Calculated properties

When hexagonal Zr$_{5}$Ta$_{2}$B$_{13}$ in P-6m2 is calculated with DFT (PBE), the heat of formation is -0.9 eV per atom. When CaNi2O4 in Imma is calculated with r2SCAN+U, the heat of formation is -1.6 eV per atom. When Hf3Se2S4 in P-3m1 is calculated with r2SCAN+rVV10, the heat of formation is -1.7 eV per atom. We ran DFT (PBE) on rhombohedral Mg$_{2}$Cu$_{3}$Si in R-3m and found that its heat of formation is -0.2 eV per atom. When cubic PmAu$_{2}$Bi in Fm-3m is calculated with r2SCAN meta-GGA, the heat of formation is -0.6 eV per atom. We ran r2SCANh on monoclinic TlBO$_{3}$ in C2/c and found that its heat of formation is -1.6 eV per atom. We ran HSE06 hybrid DFT on tetragonal BaMg$_{2}$As$_{2}$ in I4/mmm and found that its heat of formation is -1.1 eV per atom. When IrSbSe in Pca21 is calculated with r2SCAN meta-GGA, the heat of formation is -0.5 eV per atom.